DFT results

* Hf2TiS2Se4 (space group P3m1): TPSS theoretical gap between filled and empty levels 0.000 eV
* Ga5Al2As4Sb3 (space group P1), neutral antimony antisite on the aluminum site (SbAl) (next to 3 As and 1 Sb), 42-atom simulation cell: r2SCAN theoretical gap between filled and empty levels 0.000 eV
* LiSr2CuO4 (space group P4/mmm), substitutional potassium impurity at the lithium site (KLi), 1 in every 4 substituted: HISS theoretical gap between filled and empty levels 2.401 eV
* In6AlAs4Sb3 (space group R3m), neutral missing indium atom (VIn) (site 1 of 6), 42-atom simulation cell: r2SCAN (remark: doubtful: the moment doesn't fit the electron count, so bands are partly filled on this k-mesh) theoretical gap between filled and empty levels 0.000 eV